ordered CdS0.2Se0.8 (space group I-4m2, #119) | r²SCAN+rVV10 | harmonic mean of the directional hole effective masses: 0.267 m0
ordered Hg0.25Zn0.75S (space group Pm, #6), arsenic-for-sulfur substitution (As_S) (site 3 of 4), 1 in 16 | r²SCAN+D4 | substitutional energy: 2.80 eV
Hg6S5Te (space group C2, #5), chlorine-for-sulfur substitution (Cl_S) (site 3 of 3), 1 in 15 | r²SCAN+D3(BJ) (remark: doubtful) | calculated widest gap in the density of states around EF: 0.373 eV
Cs4Cu2SbBi (space group Amm2, #38), zinc-for-copper substitution (Zn_Cu), 25% Zn | B1WC (remark: doubtful: a hybrid seldom loses a moment, so this one has probably kept a false state from its start) | calculated widest gap in the density of states around EF: 0.837 eV | calculated E_gap (HOMO-LUMO): 0.000 eV | cell spin magnetic moment: 0.000 μ_B | largest on-site spin moment: 0.000 μ_B
ordered Ba1.5Ca0.5LaN2 (space group Pm, #6) | r²SCAN+D3(BJ) | E_f: -1.07 eV atom⁻¹
D022 Pd3In, mercury-for-indium substitution (Hg_In), 1 in 8 | BEEF-vdW | density of states N(E) averaged over approximately EF ± 0.4 eV: 0.552 states/eV per atom
ScIrGa (space group Pnma), (001) surface, 11.2 Å film | r2SCAN | calculated band-gap energy: 0.00 eV
pyrite-type SiN2 (110), 6.3 Å film | WC (remark: doubtful: it includes the strain energy of another functional's geometry) | surface formation energy: 4.75 J m⁻²